First-principles data

CuNi$_3$ [P4/mmm, tetragonal] | MEAM (force field) | cell volume per atom: 11.1 Å³ per atom